r²SCAN predicts that Bi replacing Se (Bi$_\text{Se}$) (next to 3 Cd and 1 Zn) in monoclinic Cd$_3$S$_5$Se$_3$Zn$_5$ (No. 6) (1 in 6) has a substitution energy of 2.90 eV.
PET-OMAD-S (machine-learned potential) predicts that Bi substituting for Te (site 2 of 3) in CdHg3Te4 (Pmn21) (1 in 16) has a substitution energy of 1.11 eV.